Computed values

Calculations on Ga$_{2}$Ir$_{4}$SrGe$_{4}$ (I-42m) with hybrid DFT (HSE06) yield a theoretical minimum direct energy gap of 0.744 eV.